hybrid DFT (HSE06) predicts that a (001)-oriented surface of tetragonal silver tin selenide (Ag4SnSe5) [I4/m] (slab thickness = 5.5 Å) (remark: doubtful: it includes the strain energy of another functional's geometry) has a surface energy of 0.20 J m-2.

r²SCAN+SOC predicts that a (010)-oriented monoclinic MgPb4S4Se surface [C2/m] (slab thickness = 8.2 Å) (remark: doubtful: it includes the strain energy of another functional's geometry) has a surface energy of 0.27 J m-2.

hybrid DFT (HSE06) gives a (110)-oriented tetragonal intermetallic V2Ir3Al surface [P4/mmm] (slab thickness = 7.9 Å) (remark: doubtful: it includes the strain energy of another functional's geometry) a surface energy of 3.02 J m-2.

DFT (PBEsol) gives the (11-20) surface of Hf2VCN2 [P3m1] (7.9 Å film) a surface energy of 3.03 J m-2.

MACE-MPA-0 (machine-learned potential) predicts that a (100)-oriented surface of tetragonal samarium manganese silicide (SmMnSi) [P4/nmm] (slab thickness = 3.9 Å) has a surface energy of 1.35 J m-2.

r²SCAN+SOC gives a (100)-oriented surface of monoclinic cobalt nickel indium antimonide (CoNiInSb) [P21] (slab thickness = 4.9 Å) a surface energy of 0.52 J m-2.

DFT (r2SCAN) gives the (100) surface of BaCuSeF [P4/nmm] (6.2 Å film) a surface energy of 0.53 J m-2.

WC gives a (010)-oriented orthorhombic intermetallic Pt5AgZn6 surface [Cmmm] (slab thickness = 6.0 Å) (remark: doubtful: it includes the strain energy of another functional's geometry) a surface energy of 1.98 J m-2.

PET-MAD-S 1.6 (machine-learned potential) gives a (110)-oriented tetragonal Ti5CN4 surface [I4/mmm] (slab thickness = 8.4 Å) a surface energy of 1.44 J m-2.

DFT (r2SCAN) predicts that the (11-20) surface of Cd2Zn3STe4 [R3m] (8.6 Å film) has a surface energy of 0.18 J m-2.

DFT (r2SCAN) gives a (10-10)-oriented surface of trigonal magnesium silver chloride (MgAgCl3) [P-31m] (slab thickness = 5.7 Å) a surface energy of 0.30 J m-2.

WC gives a (010)-oriented orthorhombic SnSeTe surface [Pnma] (slab thickness = 8.0 Å) (remark: doubtful: it includes the strain energy of another functional's geometry) a surface energy of 0.28 J m-2.

DFT-LDA predicts that a (110)-oriented monoclinic Pb3Se2Te surface [P2/m] (slab thickness = 7.6 Å) (remark: doubtful: it includes the strain energy of another functional's geometry) has a surface energy of 0.59 J m-2.

PET-MAD-S 1.6 (machine-learned potential) predicts that a (11-20)-oriented hexagonal ordered HfAs0.5P0.5 surface [P63/mmc] (slab thickness = 5.5 Å) has a surface energy of 1.87 J m-2.

DFT (PBEsol) predicts that a (100)-oriented surface of monoclinic zinc vanadium oxide (Zn2VO4) [C2/m] (slab thickness = 10.2 Å) has a surface energy of 0.54 J m-2.

PET-OMat-S+D3(BJ) (machine-learned potential) gives a (110)-oriented half-Heusler LiGaSi surface (slab thickness = 10.3 Å) a surface energy of 1.22 J m-2.

DFT (PBEsol) gives a (100)-oriented tetragonal Y4CS3 surface [I4/mmm] (slab thickness = 13.4 Å) a surface energy of 0.74 J m-2.

DFT (PBEsol) gives a (100)-oriented tetragonal intermetallic YPd3Au4 surface [I4/mmm] (slab thickness = 8.1 Å) a surface energy of 1.38 J m-2.

DFT (r2SCAN) predicts that a (11-20)-oriented surface of trigonal tin mercury sulfide (SnHgS2) [P-3m1] (slab thickness = 5.4 Å) has a surface energy of 0.45 J m-2.

MS0 gives a (110)-oriented tetragonal intermetallic Zr2Pt2GaBi surface [I-42d] (slab thickness = 11.2 Å) (remark: doubtful: it includes the strain energy of another functional's geometry) a surface energy of 1.73 J m-2.

hybrid DFT (HSE06) gives a (100)-oriented tetragonal intermetallic Pt7Ga2Sn surface [I4/mmm] (slab thickness = 6.1 Å) (remark: doubtful: it includes the strain energy of another functional's geometry) a surface energy of 1.64 J m-2.

PET-OMAD-S (machine-learned potential) predicts that a (110)-oriented surface of orthorhombic copper phosphide (Cu5P2) [Ibam] (slab thickness = 10.2 Å) has a surface energy of 0.95 J m-2.

DFT (r2SCAN) predicts that a (11-20)-oriented hexagonal intermetallic ScZnIn surface [P63mc] (slab thickness = 6.7 Å) has a surface energy of 1.37 J m-2.

hybrid DFT (HSE06) gives the (100) surface of Y4AsTe3 [I4/mmm] (9.0 Å film) (remark: doubtful: it includes the strain energy of another functional's geometry) a surface energy of 0.43 J m-2.

DFT (PBEsol) predicts that a (100)-oriented surface of orthorhombic strontium oxide (SrO2) [Cmcm] (slab thickness = 12.9 Å) has a surface energy of 0.41 J m-2.

PET-OMAD-S (machine-learned potential) predicts that a (010)-oriented orthorhombic ordered Hg0.5Zn0.5S surface [Pna21] (slab thickness = 11.9 Å) has a surface energy of 0.31 J m-2.

HSEsol+SOC gives a (100)-oriented orthorhombic Ga2BAs2Sb surface [Imm2] (slab thickness = 9.7 Å) (remark: doubtful: it includes the strain energy of another functional's geometry) a surface energy of 0.82 J m-2.

DFT (PBEsol) gives a (100)-oriented tetragonal intermetallic HfZrSn surface [P4/nmm] (slab thickness = 10.2 Å) a surface energy of 1.94 J m-2.

hybrid DFT (HSE06) predicts that a (001)-oriented tetragonal intermetallic Pd4Ag5 surface [I4/mmm] (slab thickness = 6.0 Å) (remark: doubtful: it includes the strain energy of another functional's geometry) has a surface energy of 1.15 J m-2.

revTPSS predicts that a (001)-oriented tetragonal intermetallic RuAl2 surface [I4/mmm] (slab thickness = 12.6 Å) has a surface energy of 1.90 J m-2.

hybrid DFT (HSE06) predicts that a (001)-oriented monoclinic SrTeO4 surface [P2/c] (slab thickness = 10.6 Å) has a surface energy of 0.63 J m-2.

DFT (r2SCAN) predicts that a (110)-oriented tetragonal intermetallic Sc3CoIn2 surface [P4/mmm] (slab thickness = 6.7 Å) has a surface energy of 1.34 J m-2.